DFT results

Within r²SCAN, Pd3Ag2AuO6 in P2/m is found to have an electronic density of states near the Fermi level (within about 0.4 eV) of 0.332 states/eV per atom. Ta2YScO8 in P2, #3 was studied in r2SCAN+rVV10, where its formation enthalpy equals -3.56 eV/atom. When ZnS (phase not stated) is measured, the thermal conductivity is 27 W/(m K) (polycrystal, CVD, multispectral grade). When ZnS (wurtzite, P63mc) is measured, the thermal conductivity is 27 W/(m K) (in the basal plane). When ZnS (zincblende, F-43m) is measured, the thermal conductivity is 26 W/(m K) (300 K). Within PET-OMAD-S (machine-learned potential), zinc sulfide in P3m1, #156 is found to have an average κL at 300 K of 31.57 W/(m·K), an in-plane (⊥ c) lattice thermal conductivity at 300 K of 33.10 W/(m·K), a lattice thermal conductivity κL along c at 300 K of 28.50 W/(m·K) and a direction-averaged lattice contribution to the thermal conductivity at 300 K with every element isotopically pure of 35.43 W/(m·K). IrLaGe in P4/nmm, #129 was studied in r²SCAN, where its cell volume per atom equals 22.3 Å³ per atom. ZrGaN2 in C2/m, #12 was studied in r²SCAN, where its unit-cell edge length a equals 4.477 Å, its unit-cell edge length b equals 4.488 Å, its c equals 4.542 Å, its calculated density equals 6.876 g/cc, its mean NN distance equals 2.239 Å and its mean interatomic distance between gallium and its 6 nearest neighbouring atoms equals 2.251 Å. Within WC, HgMgSe2 in P-4m2, #115 (remark: without LO-TO splitting) is found to have a highest optical phonon frequency at Γ of 278 cm⁻¹. Within r²SCAN, B2PAs in Pmc2_1, #26 (-1.2% biaxial strain in the (001) plane) is found to have a cell volume per atom of 12.3 Å³ per atom. GeIn2S2Te2 in R3m, #160 was studied in r2SCAN+rVV10, where its cell volume per atom equals 25.7 Å³ per atom. In the lab, CdO (Fm-3m) shows an optical gap of 2.1 eV (mostly optical values, may exceed electronic gap). CdO in R3m was studied in HSE06, where its computed band gap Eg equals 1.08 eV. AuLa2LiO2Te2 in P-4m2, #115 was studied in MACE-MPA-0 (machine-learned potential), where its bulk modulus K equals 61 GPa. Within r²SCAN, RbF2 in I4/mmm, #139 (+3% uniaxial strain along [100]) is found to have a lowest zone-centre optic mode frequency (negative when imaginary) of 89.88 cm⁻¹. Within HSE06, IrPtSi in P4/nmm, #129 (remark: without LO-TO splitting) is found to have a highest optical phonon frequency at Γ of 521 cm⁻¹.